Calculations on Ta3W5 (space group #47) with DFT-PBEsol yield a near-Fermi-level density of states (DOS, window half-width ≈ 0.4 eV) of 0.548 states/eV per atom. With DFT-PBE, we obtain for Fe substituting for Al (Fe_{Al}) in Co2AlSi2 (space group #164) (1 in 6) a near-Fermi-level density of states (DOS, window half-width ≈ 0.4 eV) of 0.374 states/eV per atom, a spin polarisation in the vicinity of the Fermi level of -7.44 %, a M_tot per cell of 3.502 μ_B and a highest spin moment of any atom of 2.642 μ_B. Calculations on Al2In2Sb3N (space group #35) with DFT (LDA) (remark: doubtful) yield a near-Fermi-level density of states (DOS, window half-width ≈ 0.4 eV) of 0.242 states/eV per atom. Calculations on η-Ta2N3 with DFT-PBE yield a near-Fermi-level density of states (DOS, window half-width ≈ 0.4 eV) of 0.268 states/eV per atom. With DFT-PBE, we obtain for WMoN2 (space group Pmc21) a near-Fermi-level density of states (DOS, window half-width ≈ 0.4 eV) of 0.409 states/eV per atom. Calculations on Cu substituting for Mg in B2 MgSc (space group Pm-3m) (1 in 16) with DFT-PBEsol yield a near-Fermi-level density of states (DOS, window half-width ≈ 0.4 eV) of 1.099 states/eV per atom. With revTPSS, we obtain for Sr substituting for Ba (Sr_{Ba}) in BaAlSi (space group #187) (1 in 8) a near-Fermi-level density of states (DOS, window half-width ≈ 0.4 eV) of 0.511 states/eV per atom. With DFT-PBE, we obtain for P substituting for As in InGaAsSb (space group P3m1) (1 in 9) a near-Fermi-level density of states (DOS, window half-width ≈ 0.4 eV) of 0.107 states/eV per atom. With rVV10, we obtain for ordered WTaS1.5Te1.5Se (space group #156) a near-Fermi-level density of states (DOS, window half-width ≈ 0.4 eV) of 0.495 states/eV per atom and a mixing enthalpy with respect to P3m1 W2Ta2S3Se5 and P3m1 W2Ta2S3Te5 of 9.736 meV/atom. With DFT (LDA), we obtain for Pt substituting for Ni (Pt_{Ni}) in Mo6RuNi (space group #200) (1 in 4) a near-Fermi-level density of states (DOS, window half-width ≈ 0.4 eV) of 1.092 states/eV per atom. Calculations on Sb substituting for Sn (Sb_{Sn}) (next to 1 Ge and 3 Si) in ordered Sn0.5Ge0.125Si0.375 (space group #6) (25% Sb) with DFT-PBE yield a near-Fermi-level density of states (DOS, window half-width ≈ 0.4 eV) of 0.274 states/eV per atom. Calculations on V3WC4 (space group #221) with DFT (LDA) yield a near-Fermi-level density of states (DOS, window half-width ≈ 0.4 eV) of 0.546 states/eV per atom.